First-principles data

r2SCAN+rVV10 gives monoclinic BaCeCl$_{6}$ in C2/m an electrons per atom (filled shells, Ba 5p) of 6.0, a band centre from the valence band top (filled shells, Ba 5p) of -11.08 eV, an electrons per atom (filled shells, Ce 5d) of 2.0, an electrons per atom (filled shells, Ce 4f) of 1.0, a band centre from the valence band top (filled shells, Ce 4f) of -0.83 eV and an electrons per atom (filled shells, Cl 3p) of 5.5.

DFT-r2SCAN gives cubic MgNiIrAl in F$\bar{4}$3m an electrons per atom (filled shells, Ni 3d) of 9.0, a band centre from the Fermi level (filled shells, Ni 3d) of -2.17 eV, an electrons per atom (filled shells, Ir 5d) of 8.5, a band centre from the Fermi level (filled shells, Ir 5d) of -3.12 eV, an electrons per atom (filled shells, Al 3p) of 2.6 and a band centre from the Fermi level (filled shells, Al 3p) of -4.11 eV.

DFT-r2SCAN gives hexagonal BaRu$_{2}$Ga$_{9}$ in P6/mmm an electrons per atom (filled shells, Ga 4p) of 2.0 and a band centre from the Fermi level (filled shells, Ga 4p) of -3.32 eV.

r2SCAN+rVV10 gives orthorhombic BaMgMnTe$_{3}$ in Cmcm an electrons per atom (filled shells, Ba 5p) of 6.0, a band centre from the valence band top (filled shells, Ba 5p) of -13.18 eV, an electrons per atom (filled shells, Mn 3d) of 5.5, a band centre from the valence band top (filled shells, Mn 3d) of -2.86 eV, an electrons per atom (filled shells, Te 5s) of 1.9 and a band centre from the valence band top (filled shells, Te 5s) of -10.38 eV.

DFT-r2SCAN predicts that monoclinic SrAlSn$_{3}$ in C2/m has an electrons per atom (filled shells, Al 3p) of 2.2, a band centre from the Fermi level (filled shells, Al 3p) of -3.18 eV, an electrons per atom (filled shells, Sn 5s) of 1.6, a band centre from the Fermi level (filled shells, Sn 5s) of -7.02 eV, an electrons per atom (filled shells, Sn 5p) of 2.7 and a band centre from the Fermi level (filled shells, Sn 5p) of -2.78 eV.

DFT-r2SCAN predicts that La4PdGe3 in Pmm2 has an electrons per atom (filled shells, La 5d) of 2.1, a band centre from the Fermi level (filled shells, La 5d) of -1.80 eV, an electrons per atom (filled shells, La 4f) of 0.1, a band centre from the Fermi level (filled shells, La 4f) of -1.51 eV, an electrons per atom (filled shells, Pd 4d) of 9.2 and a band centre from the Fermi level (filled shells, Pd 4d) of -3.20 eV.

r2SCAN+U predicts that monoclinic CaNiGe$_{2}$O$_{6}$ in C2/c has an electrons per atom (filled shells, Ni 3d) of 8.2, a band centre from the valence band top (filled shells, Ni 3d) of -2.12 eV, an electrons per atom (filled shells, Ge 4s) of 0.5, a band centre from the valence band top (filled shells, Ge 4s) of -7.67 eV, an electrons per atom (filled shells, Ge 4p) of 1.0 and a band centre from the valence band top (filled shells, Ge 4p) of -4.63 eV.

DFT-r2SCAN gives monoclinic K$_{2}$CuF$_{8}$ in C2/m an electrons per atom (filled shells, K 3p) of 6.0, a band centre from the valence band top (filled shells, K 3p) of -9.95 eV, an electrons per atom (filled shells, Cu 3d) of 8.6, a band centre from the valence band top (filled shells, Cu 3d) of -4.11 eV, an electrons per atom (filled shells, F 2p) of 5.4 and a band centre from the valence band top (filled shells, F 2p) of -2.38 eV.